Simulation summary

Task: estimate the r2SCAN+U shifted to the HSE06 gap result for Tl$_{2}$CuMnCl$_{6}$ (thallium copper manganese chloride) [I4/m, No. 87].
Answer: long-wavelength index of refraction 2.23, high-frequency relative permittivity 4.96, refractive index n (λ = 589 nm) 2.79, birefringence Δn at long wavelengths 0.312, 589 nm birefringence 0.784 and energy at which direct absorption first reaches 1 per micrometre 1.81 eV